First-principles data

According to DFT-r2SCAN, a sheet of InGaO2 (remark: doubtful: it includes the strain energy of another functional's geometry) has a formation energy of -1.33 eV/atom.
At the r2SCAN+SOC level, monoclinic HfZrSi2 (P21/c) (remark: doubtful: it includes the strain energy of another functional's geometry) shows a formation energy of -0.92 eV/atom.
At the DFT-PBE level, SnGeS2 (R-3m) shows a formation energy of -0.30 eV/atom.
According to DFT-PBE, tetragonal La2YAlO6 (P4/mmm) has a formation energy of -3.06 eV/atom.
According to MACE-MPA-0 (machine-learned potential), tetragonal Zr4CoCu (I422) has a formation energy of -0.18 eV/atom.
At the MACE-MPA-0+D3(BJ) (machine-learned potential) level, monoclinic ZnY6SiN8 (Pm) shows a formation energy of -1.37 eV/atom.
According to DFT-r2SCAN, hexagonal Co4SiGe (P-6m2) has a formation energy of -0.04 eV/atom.
According to DFT-PBE, orthorhombic Sn3Ge3Pb4 (Imm2) has a formation energy of 0.18 eV/atom.
According to DFT (LDA), cubic Ba2ScTaO6 (Fm-3m) has a formation energy of -3.63 eV/atom.
At the PW91 level, tetragonal KTiO3 (P4mm) shows a formation energy of -2.33 eV/atom.
At the DFT-PBEsol level, orthorhombic MgHf2O5 (Cmcm) shows a formation energy of -3.43 eV/atom.
At the PW91 level, Sn2Ge5Si (R3m) shows a formation energy of 0.07 eV/atom.
According to DFT-r2SCAN, SrCaZr2O6 (P4mm) has a formation energy of -3.55 eV/atom.
At the DFT-r2SCAN level, trigonal AlNO4 (P3221) (remark: doubtful: it includes the strain energy of another functional's geometry) shows a formation energy of -1.05 eV/atom.
According to DFT-PBEsol, monoclinic Nb5Pt3Si8 (Pm) has a formation energy of -0.55 eV/atom.
According to WC, rhombohedral Na2TaNbS6 (R3) (remark: doubtful: it includes the strain energy of another functional's geometry) has a formation energy of -0.95 eV/atom.
According to DFT-r2SCAN, monoclinic Y6ScInN8 (C2/m) (remark: doubtful: it includes the strain energy of another functional's geometry) has a formation energy of -1.76 eV/atom.
At the rSCAN level, monoclinic CoNiGeSi (Pm) (remark: doubtful: it includes the strain energy of another functional's geometry) shows a formation energy of -0.31 eV/atom.
At the DFT-PBEsol level, Fe2NiCu (Cm) shows a formation energy of 0.09 eV/atom.
According to DFT-PBE, rhombohedral Mg2GeSiO6 (R3) (remark: doubtful: it includes the strain energy of another functional's geometry) has a formation energy of -2.34 eV/atom.
At the PET-OMAD-S (machine-learned potential) level, Pt5S4 (P21/c) shows a formation energy of -0.40 eV/atom.
At the revPBE level, trigonal In3NPAs (P3m1) (remark: doubtful: it includes the strain energy of another functional's geometry) shows a formation energy of 0.07 eV/atom.
At the MACE-MPA-0 (machine-learned potential) level, Pb3ZnS2Te2 (P4/mmm) shows a formation energy of -0.32 eV/atom.
According to PBE+U, tetragonal europium titanate has a formation energy of -3.54 eV/atom.
At the DFT (LDA) level, monoclinic BaPI (Cc) (remark: doubtful: it includes the strain energy of another functional's geometry) shows a formation energy of -0.92 eV/atom.
At the DFT-PBE level, HfCo2Si2 (I4/mmm) shows a formation energy of -0.76 eV/atom.
According to SevenNet-0 (machine-learned potential), trigonal Cr2WTa3C6 (P3) has a formation energy of 0.04 eV/atom.
According to DFT (LDA), cubic PbZrO3 (Pm-3m) (remark: doubtful: it includes the strain energy of another functional's geometry) has a formation energy of -2.74 eV/atom.
According to DFT-PBE, trigonal SnPb4Si (P3m1) has a formation energy of 0.30 eV/atom.
At the rev-vdW-DF2 level, hexagonal LaYRh6Ga4 (P6/mmm) shows a formation energy of -0.77 eV/atom.
According to DFT-PBE, hexagonal PdRuSi (P-62m) has a formation energy of -0.39 eV/atom.
According to DFT (LDA), orthorhombic SbB5P6 (Amm2) (remark: doubtful: it includes the strain energy of another functional's geometry) has a formation energy of 0.45 eV/atom.